Simulation summary

Al3PAs2 (P3m1) (+2.4% biaxial strain in the (0001) plane, other dimensions held) was studied in r2SCAN, where its energy difference ΔE with respect to the unstrained lattice equals 15.03 meV/atom and its average in-plane stress (σ_xx + σ_yy)/2 (tensile > 0) equals 4.364 GPa.
Within PBEsol, Zn4S2SeTe (P3m1, No. 156) (uniaxial strain ε = +1.5% along [0001]) is found to have an energy difference ΔE with respect to the unstrained lattice of 1.491 meV/atom and a σ_uniaxial (tensile > 0) of 1.633 GPa.
Within PET-OMat-S (machine-learned potential), Fe4PtPdNi2 (Pmm2) (-1.5% biaxial strain in the (100) plane) is found to have an energy difference ΔE with respect to the unstrained lattice of 3.366 meV/atom and an average in-plane stress (σ_xx + σ_yy)/2 (tensile > 0) of -2.989 GPa.
Within CHGNet 0.3.0 (machine-learned potential), PbB2GeO6 (R-3) (-1.5% biaxial strain in the (0001) plane, other dimensions held) is found to have an energy difference ΔE with respect to the unstrained lattice of 5.504 meV/atom and an average in-plane stress (σ_xx + σ_yy)/2 (tensile > 0) of -5.113 GPa.
InGaPAs (P3m1, No. 156) (under biaxial strain of +3% in the (0001) plane, other dimensions fixed) was studied in PBE, where its energy difference ΔE with respect to the unstrained lattice equals 18.21 meV/atom and its average in-plane stress (σ_xx + σ_yy)/2 (tensile > 0) equals 3.689 GPa.
ZrSi2O6 (C222, No. 21) (biaxially strained by +2.4% in the (001) plane) was studied in rigid-ion Morse (force field), where its energy difference ΔE with respect to the unstrained lattice equals 5.235 meV/atom and its average in-plane stress (σ_xx + σ_yy)/2 (tensile > 0) equals 1.974 GPa.
A sheet of SnO (+1.5% uniaxial strain in its plane, at right angles to a shortest lattice vector) was studied in PBE, where its energy difference ΔE with respect to the unstrained lattice equals -0.048 meV/atom and its σ_2D (uniaxial, tensile positive) equals -0.037 N/m.
Within PET-OMat-S (machine-learned potential), ZrCrN2 (P4/mmm, No. 123) (under biaxial strain of +2.25% in the (001) plane, other dimensions fixed) is found to have an energy difference ΔE with respect to the unstrained lattice of 15.52 meV/atom and an average in-plane stress (σ_xx + σ_yy)/2 (tensile > 0) of 9.362 GPa.
Within SevenNet-0 (machine-learned potential), CoNiB (Fmmm, No. 69) (under biaxial strain of -3.6% in the (100) plane, other dimensions fixed) is found to have an energy difference ΔE with respect to the unstrained lattice of 43.26 meV/atom and an average in-plane stress (σ_xx + σ_yy)/2 (tensile > 0) of -24.16 GPa.
Within PBEsol, Sc4AlN5 (R-3m) (+2.4% uniaxial strain along [0001]) is found to have an energy difference ΔE with respect to the unstrained lattice of 7.984 meV/atom and a σ_uniaxial (tensile > 0) of 10.30 GPa.
Within PBE+D3, an atomically thin sheet of As (under an in-plane biaxial strain of -2%) (remark: doubtful) is found to have an energy difference ΔE with respect to the unstrained lattice of 7.861 meV/atom.
Within SevenNet-0 (machine-learned potential), monoclinic RhBi2 (biaxially strained by -1.5% in the (001) plane) is found to have an energy difference ΔE with respect to the unstrained lattice of 3.877 meV/atom and an average in-plane stress (σ_xx + σ_yy)/2 (tensile > 0) of -1.521 GPa.
Within MACE-MPA-0 (machine-learned potential), VPtNi (Imm2, No. 44) (uniaxial strain ε = +1% along [100]) is found to have an energy difference ΔE with respect to the unstrained lattice of 0.997 meV/atom and a σ_uniaxial (tensile > 0) of 2.361 GPa.
Hg2Mg3S4Se (R3m, No. 160) (biaxially strained by +1% in the (0001) plane) was studied in SevenNet-0 (machine-learned potential), where its energy difference ΔE with respect to the unstrained lattice equals 1.158 meV/atom and its average in-plane stress (σ_xx + σ_yy)/2 (tensile > 0) equals 0.725 GPa.
HfGe4SiN8 (R3m, No. 160) (biaxially strained by -0.8% in the (10-10) plane) was studied in r2SCAN, where its energy difference ΔE with respect to the unstrained lattice equals 2.219 meV/atom and its average in-plane stress (σ_xx + σ_yy)/2 (tensile > 0) equals -3.817 GPa.
SnO2 (C2, No. 5) (biaxially strained by -2% in the (001) plane) was studied in PET-OMAD-S (machine-learned potential), where its energy difference ΔE with respect to the unstrained lattice equals 1.888 meV/atom and its average in-plane stress (σ_xx + σ_yy)/2 (tensile > 0) equals -0.535 GPa.
FeNiB (Fmmm, No. 69) (biaxially strained by -0.5% in the (100) plane) was studied in MACE-MPA-0 (machine-learned potential), where its energy difference ΔE with respect to the unstrained lattice equals 0.654 meV/atom and its average in-plane stress (σ_xx + σ_yy)/2 (tensile > 0) equals -2.373 GPa.
Within PET-MAD-S 1.6 (machine-learned potential), HfTi2N3 (I4/mmm, No. 139) (biaxially strained by +1.5% in the (001) plane) is found to have an energy difference ΔE with respect to the unstrained lattice of 8.342 meV/atom and an average in-plane stress (σ_xx + σ_yy)/2 (tensile > 0) of 8.262 GPa.
K4InTaCl12 (R-3m, No. 166) (biaxially strained by +3% in the (0001) plane) was studied in PET-OMAD-S+D3(BJ) (machine-learned potential), where its energy difference ΔE with respect to the unstrained lattice equals 4.377 meV/atom and its average in-plane stress (σ_xx + σ_yy)/2 (tensile > 0) equals 0.815 GPa.
ordered Ta0.6Nb0.4C (C2/m, No. 12) (biaxially strained by +2.4% in the (010) plane) was studied in PET-OMat-S (machine-learned potential), where its energy difference ΔE with respect to the unstrained lattice equals 22.02 meV/atom and its average in-plane stress (σ_xx + σ_yy)/2 (tensile > 0) equals 12.79 GPa.
MgHfTiO5 (Amm2, No. 38) (biaxially strained by -3% in the (100) plane) was studied in PBEsol, where its energy difference ΔE with respect to the unstrained lattice equals 25.90 meV/atom and its average in-plane stress (σ_xx + σ_yy)/2 (tensile > 0) equals -11.66 GPa.
Within PET-OMAD-S+D3(BJ) (machine-learned potential), CsRbSnI6 (F-43m, No. 216) (+2.25% axial strain along [111] at fixed cross-section) is found to have an energy difference ΔE with respect to the unstrained lattice of 1.910 meV/atom and a σ_uniaxial (tensile > 0) of 0.692 GPa.
orthorhombic tridymite (SiO2) (C2221) (+2% biaxial strain in the (100) plane) was studied in non-SCC DFTB (tight binding), where its energy difference ΔE with respect to the unstrained lattice equals 3.414 meV/atom and its average in-plane stress (σ_xx + σ_yy)/2 (tensile > 0) equals 1.907 GPa.
Within rev-vdW-DF2, W2Mo2Se5Te3 (P3m1) (-1% uniaxial strain along [11-20]) is found to have an energy difference ΔE with respect to the unstrained lattice of 1.146 meV/atom and a σ_uniaxial (tensile > 0) of -1.609 GPa.
Within GFN1-xTB (tight binding), Ti2CN (P4/mmm, No. 123) (uniaxial strain ε = +1% along [100]) is found to have an energy difference ΔE with respect to the unstrained lattice of 1.062 meV/atom and a σ_uniaxial (tensile > 0) of 3.113 GPa.
Within PBEsol, In2BSb3 (P-3m1, No. 164) (biaxially strained by -1% in the (11-20) plane) (remark: doubtful) is found to have an energy difference ΔE with respect to the unstrained lattice of 1.389 meV/atom.
HfTiV2O8 (Cmm2) (+1% biaxial strain in the (010) plane) was studied in PET-OMat-S (machine-learned potential), where its energy difference ΔE with respect to the unstrained lattice equals 3.639 meV/atom and its average in-plane stress (σ_xx + σ_yy)/2 (tensile > 0) equals 5.234 GPa.
ordered Ge0.125Si0.875 (P-43m, No. 215) (biaxially strained by -0.75% in the (001) plane) was studied in LDA, where its energy difference ΔE with respect to the unstrained lattice equals 1.136 meV/atom and its average in-plane stress (σ_xx + σ_yy)/2 (tensile > 0) equals -1.250 GPa.
CdZnSSe (P3m1, No. 156) (biaxially strained by -2.25% in the (0001) plane) was studied in Stillinger-Weber (force field), where its energy difference ΔE with respect to the unstrained lattice equals 10.10 meV/atom and its average in-plane stress (σ_xx + σ_yy)/2 (tensile > 0) equals -3.091 GPa.
ordered Sc0.5In0.5N (C2/m, No. 12) (biaxially strained by +1% in the (001) plane) was studied in PBEsol, where its energy difference ΔE with respect to the unstrained lattice equals 2.379 meV/atom and its average in-plane stress (σ_xx + σ_yy)/2 (tensile > 0) equals 3.306 GPa.
Within PET-OMat-S (machine-learned potential), KPd2O3 (R-3m, No. 166) (biaxially strained by +1% in the (0001) plane) is found to have an energy difference ΔE with respect to the unstrained lattice of 1.643 meV/atom and an average in-plane stress (σ_xx + σ_yy)/2 (tensile > 0) of 1.505 GPa.
Within PET-OMAD-S (machine-learned potential), ordered InSb0.5As0.5 (P-4m2, No. 115) (under biaxial strain of +3% in the (001) plane, other dimensions fixed) is found to have an energy difference ΔE with respect to the unstrained lattice of 16.92 meV/atom and an average in-plane stress (σ_xx + σ_yy)/2 (tensile > 0) of 2.671 GPa.